TASK on r2SCAN geometries run on Fd-3m silicon host with vanadium impurities at 3.12% occupancy of the Si site (1.5×10²¹ cm⁻³), periodic array of neutral dopants, at the undoped r2SCAN lattice, no spin-orbit coupling (remark: not checked against measurements; its carriers are neither clearly free nor bound; the valence band edge is ill-defined) finished: first moment of the minority-spin V d-derived conduction-band level, measured from the VBM = 3.01 eV, bottom of the V d level in the conduction band in the minority-spin channel, referenced to the valence band maximum = 2.19 eV, top of the spin-minority V d states lying in the conduction band relative to the valence band maximum = 4.18 eV, occupancy of the minority-spin V d level in the conduction band = 0.0 %, V site projection of the spin-minority V d-derived conduction-band state = 36 %
LAK on r2SCAN geometries run on MgZnO₂:W (space group Pmc2₁) with W substituting 6.25% of Zn, [W_Zn] = 1.3×10²¹ cm⁻³, ordered alloy, periodic array of neutral dopants, at the undoped r2SCAN lattice, site symmetry 1, no spin-orbit coupling (remark: not checked against measurements; another form is close in energy, and other methods may prefer it) finished: conduction electron group velocity as a fraction of the undoped band's at the filling level for one electron per dopant atom, corrected for folding by the dopant superlattice = 0.81, conduction-band spectral weight after unfolding, at the energy one electron per impurity atom would reach = 74 %, contribution of tungsten orbitals to the conduction band at the hypothetical Fermi surface for one electron per dopant = 16 %, host CB weight on the substitution site before doping (at EF for one electron per dopant) = 2.0 %
DD-PBE0 on HSE06 geometries run on c-BN, Mn dopant on a B site, charge 0, spin 2, about D2d symmetry (remark: the ground state is unsure) finished: net unpaired spin on all boron atoms combined = 0.19 electrons, net unpaired spin on all manganese atoms combined = 3.49 electrons, net unpaired spin on all nitrogen atoms combined = 0.32 electrons
r2SCAN+rVV10//rev-vdW-DF2 run on loss of one H atom from adsorbed CH₃CH(CH₃)OH to the Mo(110) surface, leaving CH₃CH(CH₂)OH* and H*, at a N(CH₃)₂ precoverage of 4.5 per nm², 1.12 nm² cell (remark: the same calculation in rev-vdW-DF2 missed its lab check on clean surfaces' barriers; the layer rearranges into a higher form than its reference, and a lower one may exist; it binds differently on the clean surface) finished: difference in gas-referenced transition-state energy between the covered and clean surfaces (covered − clean) = 1.00 eV
HSE06 run on near-interface O vacancy with incorporated F in the Si₄O₅N₂/Si(001) stack, 1.5 Å into the amorphous Si4O5N2 from interface 1 (remark: one site in one model; the passivant doesn't stay bonded at the defect) finished: net spin moment, q = -1 = 0.00 μB, F–Si bond length, the shortest bond of the F atom, in charge state -1 = 1.706 angstrom, atomic charge of F in the intrinsic atomic orbital basis, charge state -1 = -0.57 e
HSE06 on r2SCAN geometries run on In-Zn-O in the amorphous phase (In:Zn at. ratio 1:1), O atom (bonded to 1 In and 3 Zn; 3.30 Å from the defect) at an O vacancy (charge +2; the missing O was bonded to 2 In and 2 Zn; nearest metals Zn at 2.1 Å, Zn at 2.2 Å, In at 2.3 Å, In at 2.8 Å and In at 3.3 Å) (remark: such values missed their lab check; a learned potential made the glass) finished: NQCC C_Q for ¹⁷O = 3.87 MHz
transition-state theory on r2SCAN+rVV10 run on α-cristobalite SiO2(101) with 4.9 single silanols per nm², reaction O-Mo(NtBu)2(NMe2)* + H2O → O-Mo(NtBu)(NHtBu)(NMe2)(OH)* (addition across a double bond; following O-H* + Mo(NtBu)2(NMe2)2 → O-Mo(NtBu)2(NMe2)* + HNMe2; the grafted Mo is bonded to one O of the surface), 1.63 nm² cell (remark: not checked against measurements) finished: log₁₀ of the first-order rate constant for reaction from the adsorbed state, in s⁻¹, at 400 °C = 9.6
r2SCAN+rVV10 run on bare β-Si3N4(0001), surface Si atom (bonded to H and 3 N; 0.2 Å below the adsorbate-free surface's top heavy atom) beside reacted AsH3 (split into AsH (on N and Si), H (on Si) and H (on N)), coverage 0.67 per nm² (remark: the surface is metastable, as it has a lower form; other products may be lower) finished: Si–H bond length = 1.46 angstrom, min. Si-N bond distance = 1.72 angstrom, maximum Si–N bond length = 1.79 angstrom
r2SCAN on r2SCAN+rVV10 geometries run on monoclinic HfO₂(1̄11) hydroxylated to 2.3 bridged and 2.3 terminal OH groups/nm², C atom (in C10H24N3W; bonded to 3 H and C; 4.8 Å above the adsorbate-free surface's top heavy atom; one of 3 alike) of the adsorbed product of the step O-H* + W(NtBu)2(NMe2)2 → O-W(NtBu)2(NMe2)* + HNMe2, coverage 0.76 per nm² (remark: the product may have lower forms) finished: ground-state Bader charge of C = 0.01 e, Q_Bader of C (final state, incl. core-hole charge) = -1.09 e, adsorbate Bader electron gain in the core-hole state (overstates charge transfer) = 0.17, full span of initial-state C 1s XPS shifts within the set of like atoms (highest − lowest) = 0.08 eV
harmonic transition-state theory on r2SCAN+rVV10//rev-vdW-DF2 run on loss of one H atom from adsorbed RuO₃(OH) to the Al/Ru-terminated RuAl(110) surface, leaving RuO₄* and H* (remark: the same calculation in rev-vdW-DF2 missed its lab check on barriers; the slab's lower magnetic state isn't used) finished: log10 kf(200 °C) in s⁻¹ = 4.4, log10 kf(300 °C) in s⁻¹ = 5.9, log10 kf(400 °C) in s⁻¹ = 6.9, log10 of the site-normalized backward rate constant in s⁻¹ at unit coverages, 300 °C = -1.1
rev-vdW-DF2 run on loss of one H atom from adsorbed SiH₃Cl to the Si/Ti-terminated Ti₅Si₃(0001) surface, leaving SiH₂Cl* and H* (remark: not checked against measurements; the program warned about an electronic state) finished: reaction energy relative to isolated adsorbed species, without coadsorbate interactions = -1.08 eV
DD-PBE0 on HSE06 geometries run on wurtzite GaN, Re dopant on a Ga site, charge +1, spin 1/2, about Cs symmetry, nucleus: Re with 4 N at 1.93 to 2.04 Å, part of the defect and with the most spin (remark: transition-metal guests' couplings missed their lab check; the orbital term is left out, and may be large) finished: anisotropic ¹⁸⁷Re hyperfine constant b (A∥ = a + 2b) = -211 MHz